With transition-state theory on HSE06-D3(BJ)//r2SCAN+rVV10, we obtain for the reaction C3H4F3S* + H* → CF3C2H4SH at a full inhibitor layer of CF3C2H4SH (bound by CF3C2H4SH + OH* → C3H4SF3* + H2O; 2.7 per nm²) on non-crystalline Al2O3 with 7.2 surface OH groups per square nanometer (cell footprint 1.11 nm²) (remark: r2SCAN+rVV10 missed its lab check on layers' densities and losses; one patch of a glass that a learned potential made; the slab has a lower form) an Arrhenius parameter E_a for the forward rate constant at 250 °C of 0.19 eV, a common logarithm of the forward-reaction rate coefficient in s⁻¹ at 250 °C of 11.2, a log10 of the back-reaction rate constant in s⁻¹ at 250 °C of 12.9, an Arrhenius activation energy for product desorption into the gas phase at 250 °C of 0.81 eV and a log10(k_des/s⁻¹) of the gaseous product at 250 °C of 10.7.
With transition-state theory on rev-vdW-DF2//r2SCAN+rVV10, we obtain for the reaction C2H5* → C2H4 + H* at a full inhibitor layer of iodoethane (bound by EtI → C2H5* + I*; 2.7 per nm²) on clean Cu(111) (cell footprint 1.48 nm²) (remark: r2SCAN+rVV10 missed its lab check on layers' densities and losses) an Arrhenius parameter E_a for the forward rate constant at 250 °C of 0.65 eV, a common logarithm of the forward-reaction rate coefficient in s⁻¹ at 250 °C of 6.5 and a log10 of the back-reaction rate constant in s⁻¹ at 250 °C of 9.8.
With transition-state theory on rev-vdW-DF2//r2SCAN+rVV10, we obtain for the reaction C3H9OSi* + H* → C3H10OSi at a full inhibitor layer of chlorotrimethylsilane (bound by SiMe3Cl + H* → SiC3H9* + HCl; 2.5 per nm²) on non-crystalline HfO2 with 6.7 surface OH groups per square nanometer (cell footprint 1.19 nm²) (remark: r2SCAN+rVV10 missed its lab check on layers' densities and losses; one patch of a glass that a learned potential made) an Arrhenius parameter E_a for the forward rate constant at 250 °C of 0.64 eV, a common logarithm of the forward-reaction rate coefficient in s⁻¹ at 250 °C of 6.3, an Arrhenius activation energy for product desorption into the gas phase at 250 °C of 1.22 eV and a log10(k_des/s⁻¹) of the gaseous product at 250 °C of 6.7.
With transition-state theory on rev-vdW-DF2//r2SCAN+rVV10, we obtain for the reaction C5HF6O2* + H* → Hhfac at a full inhibitor layer of hexafluoroacetylacetone (enol) (bound by Hhfac + NH2* → C5HO2F6* + NH3; 1.7 per nm²) on amorphous Si3N4 with 4.3 NH2 and 4.3 NH per nm² (1.16 nm² cell) (remark: r2SCAN+rVV10 missed its lab check on layers' densities and losses; its edge-sharing tetrahedra may be unusually reactive; one patch of a glass that a learned potential made; the slab has a lower form) an Arrhenius parameter E_a for the forward rate constant at 250 °C of 3.51 eV, a common logarithm of the forward-reaction rate coefficient in s⁻¹ at 250 °C of -20.5, a log10 of the back-reaction rate constant in s⁻¹ at 250 °C of 8.8, an Arrhenius activation energy for product desorption into the gas phase at 250 °C of 0.55 eV and a log10(k_des/s⁻¹) of the gaseous product at 250 °C of 12.3.